Relaxed structures from a DFT study of Mg on In's site at the In core of the 30° Shockley partial in InP (F-43m)

They can include metastable forms and reference structures, such as a clean host or a free molecule. Learned potentials proposed many of the starting structures, and made any amorphous part.

The defect in the dipole's cell (In287MgP288, charge +1), relaxed in r2SCAN:
576
Lattice="22.3452 -20.4671 0.9988 21.172 20.4671 -0.9253 0 0 16.707" pbc="T T T"
P 13.006 9.786 -0.398
P 27.513 9.778 -0.251
In 15.432 10.633 -0.276
In 29.909 10.638 -0.343
P 15.462 13.197 -0.26
P 17.896 6.387 -0.222
P 25.144 6.371 -0.184
In 20.314 7.226 -0.184
In 27.547 7.224 -0.24
P 20.284 9.782 -0.206
In 22.697 10.627 -0.199
P 22.698 13.184 -0.167
In 17.888 14.042 -0.18
In 25.104 14.035 -0.2
P 22.811 2.965 -0.094
In 17.97 3.835 -0.147
In 25.214 3.816 -0.112
P 17.96 16.601 -0.097
P 25.129 16.59 -0.12
In 20.385 17.47 -0.069
In 15.862 0.442 0.041
In 22.947 0.412 0.039
P 13.524 -0.48 0.143
P 18.296 -3.831 0.209
In 20.703 -2.984 0.177
In 13.549 -3.035 0.295
In 27.981 -2.996 0.259
P 30.524 -7.241 0.404
P 32.965 -3.757 0.394
In 11.176 -6.567 0.483
In 32.942 -6.338 0.498
P 11.227 -4.052 0.494
P 8.738 -7.287 0.618
In 6.346 -3.007 0.736
In 35.406 -2.927 0.831
P 6.392 -0.444 0.868
In 4.058 0.468 0.984
P 42.938 -0.437 1.077
In 40.541 0.429 1.129
P 35.587 -0.379 1.194
P 4.408 3.001 1.24
In 6.86 3.83 1.304
P 6.921 6.386 1.423
In 35.922 3.886 1.495
P 35.969 6.436 1.547
P 9.975 -0.638 1.632
In 9.36 7.2 1.622
P 11.893 2.92 1.721
P 33.512 3.134 1.688
In 31.136 7.302 1.719
P 31.129 9.843 1.737
In 11.794 10.665 1.672
In 14.303 3.824 1.85
P 14.245 6.381 1.769
P 28.76 6.388 1.844
P 16.653 9.786 1.821
In 26.311 10.627 1.845
In 28.822 3.83 1.915
P 21.526 6.375 1.912
In 16.669 7.227 1.855
In 23.937 7.222 1.904
P 23.904 9.778 1.887
In 19.073 10.631 1.88
P 19.091 13.19 1.91
P 26.304 13.183 1.875
In 21.506 14.044 1.93
P 31.245 -0.459 2.038
P 19.186 2.975 1.964
P 26.426 2.968 1.982
In 21.598 3.82 1.985
P 21.565 16.602 2.015
In 23.976 17.468 1.993
P 24.163 -0.446 2.138
In 12.245 0.409 2.146
In 19.355 0.426 2.146
In 26.554 0.415 2.123
In 21.934 -16.619 2.237
P 16.953 -0.426 2.192
P 19.523 -17.482 2.276
P 22.004 -14.062 2.329
In 24.421 -13.213 2.339
In 21.992 -6.395 2.345
P 21.924 -3.84 2.272
In 17.104 -2.979 2.303
In 24.336 -2.998 2.285
In 33.492 0.664 2.318
In 17.199 -13.189 2.388
P 24.442 -10.655 2.373
P 17.2 -10.637 2.422
In 19.609 -9.793 2.374
In 26.863 -9.813 2.421
P 26.852 -7.254 2.393
P 19.581 -7.238 2.36
In 14.753 -6.4 2.447
P 14.71 -3.845 2.41
P 29.226 -3.848 2.375
In 31.642 -2.961 2.416
In 29.273 -6.406 2.471
In 9.962 -3.103 2.476
P 31.727 -10.691 2.569
In 12.374 -9.811 2.566
P 12.357 -7.263 2.609
P 34.161 -7.225 2.61
In 7.533 -6.438 2.715
In 36.595 -6.401 2.817
P 7.558 -3.887 2.774
In 7.822 0.428 2.801
P 36.655 -3.838 2.896
In 39.103 -3.009 2.997
P 2.969 -0.439 3.089
In 0.581 0.436 3.136
P 39.356 -0.458 3.203
In 36.969 0.385 3.272
P 8.135 2.927 3.377
P 37.097 2.962 3.547
In 10.593 3.722 3.748
P 10.584 6.306 3.732
In 34.776 7.274 3.653
In 32.379 3.991 3.813
P 32.347 6.517 3.802
In 13.001 7.209 3.84
P 13.006 9.783 3.778
In 29.922 10.664 3.837
In 27.554 7.238 3.933
P 27.524 9.793 3.925
In 15.431 10.631 3.9
P 15.457 13.196 3.915
P 15.528 2.97 3.976
P 30.04 2.968 3.991
In 17.954 3.818 4.035
P 17.888 6.375 3.956
P 25.152 6.379 3.993
In 20.307 7.223 3.993
P 20.285 9.781 3.971
In 22.699 10.633 3.977
P 22.713 13.193 4.009
In 17.882 14.037 4
In 25.122 14.052 3.977
P 22.819 2.97 4.083
In 25.22 3.823 4.062
P 17.946 16.597 4.089
P 25.188 16.614 4.055
In 20.368 17.462 4.112
P 27.742 -0.454 4.238
P 20.586 -0.437 4.226
In 15.664 0.426 4.242
In 22.979 0.419 4.222
In 30.128 0.393 4.174
P 23.13 -17.475 4.321
In 25.552 -16.613 4.333
In 18.318 -16.623 4.374
P 25.628 -14.057 4.431
In 20.799 -13.206 4.422
P 23.207 -7.244 4.44
P 18.319 -3.839 4.385
P 25.562 -3.849 4.391
In 20.721 -2.989 4.356
In 27.979 -3 4.437
P 13.223 -0.434 4.371
P 18.389 -14.062 4.462
In 28.054 -13.212 4.502
P 20.812 -10.648 4.46
P 28.09 -10.65 4.521
In 16.003 -9.795 4.522
In 23.227 -9.801 4.458
P 15.976 -7.244 4.518
In 18.379 -6.392 4.451
In 25.626 -6.406 4.47
In 13.476 -2.985 4.476
P 13.603 -10.652 4.618
In 30.518 -9.803 4.636
P 30.532 -7.229 4.576
P 32.987 -3.734 4.558
In 11.113 -6.355 4.67
In 32.95 -6.322 4.668
P 11.057 -3.765 4.688
P 8.731 -7.253 4.798
In 6.432 -3.001 4.904
In 35.457 -2.979 4.996
P 6.732 -0.441 4.994
In 4.286 0.427 5.129
In 33.602 0.657 5.127
P 42.888 -0.445 5.27
In 40.506 0.432 5.327
P 35.851 -0.471 5.42
P 4.443 2.981 5.406
In 6.883 3.814 5.461
P 6.932 6.377 5.585
In 35.96 3.909 5.651
P 35.983 6.452 5.728
In 9.364 7.202 5.79
In 11.794 10.666 5.845
P 11.841 2.886 5.928
P 33.577 3.105 5.872
In 31.139 7.301 5.905
P 31.129 9.842 5.916
In 14.274 3.794 6.038
P 14.23 6.358 5.95
P 28.76 6.391 6.017
In 16.657 7.216 6.031
P 16.648 9.778 5.997
In 26.307 10.623 6.02
P 19.191 2.976 6.137
In 28.82 3.833 6.054
P 21.526 6.377 6.087
In 23.935 7.223 6.078
P 23.901 9.778 6.063
In 19.07 10.626 6.056
P 19.092 13.187 6.086
P 26.297 13.177 6.057
In 21.507 14.043 6.102
P 26.428 2.969 6.158
In 21.601 3.823 6.158
P 21.57 16.603 6.184
In 23.981 17.478 6.152
P 16.97 -0.435 6.289
P 24.172 -0.443 6.333
P 31.501 -0.372 6.256
In 19.364 0.426 6.283
In 26.565 0.417 6.316
In 21.928 -16.613 6.414
P 19.517 -17.479 6.45
P 22.002 -14.056 6.505
In 24.417 -13.198 6.516
P 24.447 -10.641 6.549
P 19.584 -7.233 6.544
In 21.996 -6.391 6.526
P 14.71 -3.855 6.536
P 21.93 -3.836 6.459
P 29.262 -3.819 6.544
In 17.102 -2.987 6.459
In 24.343 -2.995 6.467
In 17.215 -13.181 6.563
P 17.206 -10.629 6.607
In 19.615 -9.787 6.555
In 26.869 -9.799 6.6
P 26.867 -7.237 6.569
In 14.758 -6.408 6.604
In 29.291 -6.385 6.644
In 31.679 -2.912 6.582
In 12.104 0.402 6.566
P 31.728 -10.69 6.742
In 12.375 -9.819 6.696
P 12.359 -7.272 6.696
P 34.161 -7.223 6.783
In 7.525 -6.45 6.907
In 9.925 -3.101 6.916
In 36.599 -6.42 7.004
P 7.526 -3.904 6.996
P 36.661 -3.859 7.091
In 39.101 -3.006 7.187
P 2.998 -0.427 7.183
In 7.679 0.445 7.227
In 0.603 0.437 7.266
P 39.357 -0.453 7.428
In 36.995 0.463 7.492
P 8.09 2.964 7.578
P 9.931 -0.628 7.741
P 37.12 3.01 7.726
In 34.772 7.299 7.825
In 10.561 3.742 7.944
In 32.366 3.933 7.946
P 10.575 6.32 7.911
P 32.362 6.473 7.972
In 12.996 7.213 8.016
P 13.005 9.787 7.953
In 29.908 10.64 8.017
P 15.555 2.975 8.148
P 17.893 6.389 8.132
In 27.545 7.225 8.108
P 20.283 9.783 8.148
P 27.512 9.778 8.102
In 15.434 10.627 8.08
P 15.465 13.19 8.1
P 30.017 3.004 8.165
In 17.967 3.837 8.206
In 25.213 3.821 8.235
P 25.142 6.374 8.169
In 20.311 7.228 8.169
In 22.695 10.629 8.154
P 22.697 13.185 8.188
In 17.889 14.039 8.178
In 25.103 14.036 8.154
P 25.128 16.591 8.234
In 30.201 0.459 8.295
P 22.811 2.967 8.259
P 17.962 16.6 8.268
In 20.388 17.468 8.289
P 20.544 -0.43 8.407
P 27.822 -0.44 8.401
In 15.858 0.442 8.394
In 22.95 0.415 8.401
P 23.137 -17.474 8.489
In 25.562 -16.615 8.493
In 20.705 -2.982 8.532
P 13.521 -0.48 8.496
In 18.353 -16.607 8.559
P 18.4 -14.051 8.642
P 25.632 -14.057 8.597
In 20.809 -13.198 8.603
P 20.822 -10.641 8.638
In 23.236 -9.794 8.637
P 23.22 -7.237 8.617
In 18.366 -6.385 8.629
In 25.638 -6.394 8.646
P 18.297 -3.829 8.564
P 25.586 -3.836 8.568
In 13.548 -3.035 8.648
In 28.008 -2.992 8.609
In 28.061 -13.224 8.669
P 28.091 -10.658 8.695
In 15.989 -9.786 8.699
P 15.957 -7.232 8.699
P 32.968 -3.752 8.736
P 13.577 -10.618 8.795
In 30.517 -9.809 8.811
P 30.527 -7.232 8.754
In 11.175 -6.567 8.836
In 32.947 -6.343 8.847
P 11.226 -4.052 8.847
P 8.737 -7.286 8.975
In 6.345 -3.006 9.09
In 35.42 -3.011 9.166
P 6.391 -0.443 9.223
In 4.058 0.469 9.341
P 42.957 -0.44 9.446
P 35.731 -0.452 9.538
In 40.568 0.434 9.51
P 4.407 3.003 9.594
In 6.86 3.831 9.657
In 35.991 3.922 9.837
P 6.921 6.387 9.775
P 35.977 6.46 9.898
P 9.974 -0.638 9.985
In 33.565 0.675 9.976
In 9.36 7.2 9.975
In 11.794 10.663 10.024
P 11.892 2.92 10.074
P 33.567 3.159 10.064
P 14.244 6.382 10.123
In 31.146 7.285 10.072
P 31.133 9.829 10.09
In 14.302 3.825 10.203
P 28.76 6.396 10.194
In 16.668 7.228 10.211
P 16.652 9.786 10.18
P 23.902 9.78 10.24
In 19.073 10.631 10.236
In 26.308 10.628 10.197
P 26.303 13.183 10.228
P 19.183 2.976 10.316
P 26.423 2.968 10.329
In 21.594 3.823 10.335
In 28.807 3.843 10.253
P 21.523 6.378 10.265
In 23.933 7.225 10.256
P 19.091 13.19 10.268
In 21.506 14.043 10.286
In 23.977 17.467 10.349
P 21.565 16.601 10.373
P 16.948 -0.426 10.544
P 24.194 -0.44 10.487
P 31.391 -0.428 10.472
In 12.243 0.409 10.499
In 19.348 0.427 10.497
In 26.594 0.418 10.472
P 19.534 -17.476 10.637
In 21.945 -16.614 10.594
P 21.934 -3.834 10.624
In 24.347 -2.992 10.638
P 22.01 -14.056 10.683
In 17.216 -13.178 10.741
In 24.426 -13.206 10.693
P 24.449 -10.647 10.726
In 19.615 -9.786 10.727
P 19.586 -7.232 10.712
P 26.865 -7.24 10.747
In 21.998 -6.389 10.697
P 29.258 -3.824 10.731
In 17.102 -2.979 10.656
P 17.205 -10.629 10.775
In 26.871 -9.803 10.775
In 14.752 -6.402 10.8
In 29.288 -6.392 10.826
P 14.709 -3.846 10.763
In 9.961 -3.103 10.83
In 31.694 -2.984 10.798
P 31.726 -10.691 10.921
In 12.374 -9.815 10.917
P 12.356 -7.267 10.961
P 34.159 -7.226 10.965
In 7.531 -6.436 11.069
P 7.558 -3.885 11.127
In 36.595 -6.412 11.178
In 7.823 0.429 11.154
P 36.649 -3.846 11.262
In 39.093 -3.006 11.354
P 2.973 -0.44 11.449
In 0.587 0.436 11.505
P 39.319 -0.446 11.56
In 36.955 0.463 11.679
P 8.135 2.928 11.73
P 37.107 3.016 11.92
In 34.776 7.271 12.014
In 10.593 3.722 12.101
P 10.584 6.306 12.086
P 32.357 6.473 12.146
P 13.005 9.783 12.133
In 32.347 3.94 12.209
In 13.001 7.209 12.193
In 29.923 10.661 12.186
P 15.527 2.97 12.329
P 30.001 2.99 12.346
P 17.887 6.375 12.311
P 25.148 6.381 12.343
In 20.306 7.222 12.348
In 27.549 7.241 12.285
P 20.285 9.78 12.325
P 27.523 9.795 12.276
In 15.429 10.634 12.258
In 22.699 10.632 12.332
P 15.453 13.2 12.279
In 25.123 14.051 12.331
P 22.814 2.97 12.43
In 17.953 3.817 12.389
In 25.212 3.826 12.41
P 22.714 13.192 12.364
In 17.879 14.042 12.355
P 17.938 16.602 12.445
P 25.19 16.613 12.409
In 20.363 17.462 12.467
P 20.584 -0.437 12.57
P 27.793 -0.446 12.58
In 15.662 0.426 12.595
In 22.976 0.419 12.558
In 30.175 0.447 12.585
P 23.132 -17.474 12.681
In 18.344 -16.607 12.738
In 25.553 -16.613 12.689
P 18.319 -3.839 12.737
P 25.574 -3.842 12.743
In 20.721 -2.989 12.707
P 13.222 -0.435 12.724
P 25.628 -14.056 12.786
P 18.395 -14.049 12.82
In 20.806 -13.199 12.778
P 20.816 -10.641 12.814
In 23.232 -9.796 12.811
P 23.212 -7.238 12.793
In 18.378 -6.393 12.804
In 25.631 -6.4 12.823
In 13.476 -2.986 12.83
In 27.994 -2.997 12.796
In 28.053 -13.213 12.855
P 28.089 -10.651 12.875
In 16.001 -9.797 12.876
P 15.974 -7.246 12.871
P 30.528 -7.233 12.934
P 32.984 -3.755 12.943
P 13.6 -10.656 12.97
In 30.516 -9.808 12.99
In 11.113 -6.357 13.023
In 32.948 -6.339 13.031
P 11.057 -3.767 13.04
P 8.732 -7.255 13.149
In 6.434 -3 13.258
P 6.737 -0.441 13.348
In 35.445 -2.956 13.353
In 4.292 0.427 13.485
P 42.867 -0.443 13.625
P 35.674 -0.422 13.679
In 40.479 0.429 13.69
P 4.445 2.981 13.761
In 6.884 3.814 13.815
P 6.932 6.376 13.939
In 35.937 3.927 14.037
P 35.98 6.466 14.092
In 9.364 7.2 14.144
P 33.561 3.109 14.243
In 31.143 7.292 14.249
In 11.794 10.664 14.202
Mg 33.564 0.661 14.325
P 11.842 2.886 14.281
P 14.23 6.359 14.305
P 31.13 9.834 14.26
In 14.275 3.794 14.392
In 28.793 3.847 14.435
P 21.527 6.375 14.441
P 28.756 6.399 14.367
In 16.657 7.216 14.386
In 23.936 7.221 14.433
P 16.648 9.778 14.352
P 23.902 9.776 14.416
In 19.07 10.627 14.409
In 26.308 10.622 14.374
P 19.092 13.187 14.437
P 26.298 13.175 14.411
P 19.191 2.974 14.49
P 26.41 2.966 14.503
In 21.602 3.821 14.511
In 21.508 14.043 14.456
P 21.571 16.602 14.535
In 23.982 17.477 14.505
P 16.97 -0.436 14.641
In 19.365 0.425 14.632
In 26.546 0.412 14.642
P 24.156 -0.447 14.666
P 31.399 -0.427 14.666
P 19.515 -17.482 14.815
In 21.926 -16.615 14.773
P 21.926 -3.838 14.809
In 17.102 -2.988 14.812
In 24.338 -2.998 14.817
P 21.999 -14.058 14.861
In 17.213 -13.177 14.923
In 24.414 -13.203 14.871
P 24.441 -10.646 14.903
In 19.614 -9.787 14.909
P 19.582 -7.233 14.897
P 26.855 -7.249 14.924
In 21.994 -6.393 14.878
P 14.71 -3.856 14.889
P 29.237 -3.845 14.909
In 12.105 0.402 14.92
P 17.204 -10.626 14.962
In 26.864 -9.808 14.955
P 12.359 -7.275 15.049
In 14.758 -6.41 14.958
In 29.278 -6.405 15.005
In 31.65 -2.953 14.967
P 31.728 -10.692 15.096
In 12.374 -9.822 15.052
P 34.159 -7.228 15.144
In 7.526 -6.451 15.259
P 7.528 -3.905 15.349
In 9.927 -3.102 15.27
In 36.588 -6.396 15.361
P 36.635 -3.832 15.457
In 39.08 -3.001 15.539
P 2.996 -0.428 15.534
In 0.599 0.435 15.614
In 7.683 0.446 15.581
P 39.273 -0.443 15.768
In 36.88 0.438 15.822
P 8.092 2.964 15.932
P 9.933 -0.629 16.095
P 37.093 2.994 16.09
In 34.759 7.297 16.194
In 10.562 3.742 16.298
In 32.347 3.946 16.314
P 10.575 6.321 16.265
P 32.345 6.487 16.329
In 12.997 7.213 16.37
P 15.557 2.975 16.502
P 29.995 2.996 16.513
P 27.728 -0.452 16.745
In 30.097 0.44 16.651
P 23.137 -17.477 16.845
In 25.561 -16.617 16.847
P 20.541 -0.432 16.757
In 18.323 -16.617 16.915
P 25.565 -3.849 16.921
P 18.391 -14.059 16.998
P 25.63 -14.06 16.951
In 20.799 -13.206 16.958
In 28.059 -13.228 17.023
P 28.089 -10.663 17.049
P 20.815 -10.648 16.992
In 23.229 -9.802 16.991
P 23.209 -7.246 16.971
In 18.364 -6.386 16.983
In 25.626 -6.405 17.001
In 15.986 -9.787 17.056
P 15.955 -7.232 17.053
P 13.574 -10.618 17.152
In 30.515 -9.814 17.166
